## diamond cubic elemental silicon (space group Fd-3m, #227), In–O defect pair (In_Si–Oᵢ), charge 0, spin 1/2, about Cs symmetry, nucleus: Si with 4 Si at 2.35 to 2.36 Å, 7.47 Å from the atom with the most spin
PBEsol on HSE06 geometries results
site spin magnetisation (Voronoi-cell integration): 0.027 electrons

## 4H-carborundum (space group P6₃mc, #186), Si self-interstitial (Siᵢ), 4H polytype, charge +3, spin 1/2, about C3v symmetry, nucleus: Si with 4 C at 1.83 to 2.06 Å and 1 Si at 2.36 Å, 2.36 Å from the atom with the most spin, mean of 3 alike
DD-PBE0 on HSE06 geometries results
remark: this charge is never the stable one
site spin magnetisation (Voronoi-cell integration): 0.039 electrons

## beta-trisilicon tetranitride, N-site As (AsN), charge -3, spin 1/2, on the N site with 3 Si at a mean 1.74 Å, about C1 symmetry, nucleus: Si with 3 N at 1.86 to 1.88 Å, 2.67 Å from the atom with the most spin
PBEsol on HSE06 geometries results
remark: this charge is never the stable one
site spin magnetisation (Voronoi-cell integration): 0.112 electrons